Calculated properties

Crystal & Case & Functional & Remark & Result \\
\hline
amorphous In-Zn oxide (In:Zn = 1:3) & Zn atom (bonded to 4 O; 3.00 Å from the defect) at an O vacancy holding one H (charge -1; as H on metal; the missing O was bonded to 3 In and 1 Zn; nearest metals In at 1.7 Å, Zn at 2.0 Å, Zn at 2.2 Å, Zn at 2.7 Å and Zn at 3.0 Å) & HSE06 on r2SCAN geometries & such values missed their lab check; a learned potential made the glass; it may ionize in a larger cell; metals trap two of the electrons, and in HSE06 such forms are almost never as stable as charge +1 & quadrupole coupling C_Q of ⁶⁷Zn -21.7 MHz \\
amorphous InGaZnO4 generated with a cooling rate of 3 K/ps & Zn atom (bonded to 4 O at 1.91 to 2.00 Å), defect-free, quenched sample 4 & r2SCAN with semicore states & such values missed their lab check; a learned potential made the glass; the sign means little, as η is near 1 & quadrupole coupling C_Q of ⁶⁷Zn -17.0 MHz \\
amorphous ternary oxide containing gallium and zinc in a mole ratio of 1 to 1 & Zn atom (bonded to 4 O; 3.79 Å from the defect) at an O vacancy (charge +2; the missing O was bonded to 2 Ga and 2 Zn; nearest metals Ga at 1.8 Å, Ga at 2.4 Å, Zn at 2.5 Å, Zn at 2.8 Å and Zn at 2.8 Å) & HSE06 on r2SCAN geometries & such values missed their lab check; a learned potential made the glass; includes a lasting rearrangement of the glass & quadrupole coupling C_Q of ⁶⁷Zn -21.0 MHz \\
amorphous In-Ga-Zn-O (In:Ga:Zn = 1:1:4) & Zn atom (bonded to 4 O at 1.92 to 1.99 Å), defect-free, quenched sample 4 & HSE06 on r2SCAN geometries & such values missed their lab check; a learned potential made the glass & quadrupole coupling C_Q of ⁶⁷Zn -20.2 MHz \\
amorphous ternary oxide containing gallium and zinc in a mole ratio of 1 to 5 & Zn atom (bonded to 4 O; 3.58 Å from the defect) at interstitial H (charge +1; as a hydroxyl; nearest metals Ga at 2.3 Å, Zn at 2.6 Å, Ga at 2.7 Å, Zn at 2.9 Å and Zn at 3.1 Å) & r2SCAN & such values missed their lab check; a learned potential made the glass & quadrupole coupling C_Q of ⁶⁷Zn -15.9 MHz; field-gradient asymmetry η 0.67 \\
amorphous In-Ga-Zn-O (In:Ga:Zn = 4:1:1) & Zn atom (bonded to 4 O at 1.93 to 2.14 Å), defect-free, quenched sample 1 & r2SCAN & such values missed their lab check; a learned potential made the glass & quadrupole coupling C_Q of ⁶⁷Zn 24.7 MHz; field-gradient asymmetry η 0.23 \\
amorphous In-Ga-Zn oxide (In:Ga:Zn = 5:1:6) & Zn atom (bonded to 4 O at 1.95 to 2.09 Å), defect-free, quenched sample 1 & r2SCAN with semicore states & such values missed their lab check; a learned potential made the glass & quadrupole coupling C_Q of ⁶⁷Zn 23.2 MHz \\
amorphous In-Ga-Zn-O (In:Ga:Zn = 1:3:6) & Zn atom (with a share of the trapped electrons; neighbours O at 2.00, 2.11 and 2.21 Å; nearest metal Zn at 2.50 Å; 1.53 Å from the defect) at an O vacancy (charge 0; the missing O was bonded to 1 Ga and 3 Zn; nearest metals Zn at 1.5 Å, Zn at 1.6 Å, Zn at 1.9 Å, Ga at 2.6 Å and Zn at 3.1 Å) & HSE06 on r2SCAN geometries & such values missed their lab check; a learned potential made the glass; includes a lasting rearrangement of the glass & quadrupole coupling C_Q of ⁶⁷Zn 23.5 MHz; field-gradient asymmetry η 0.89 \\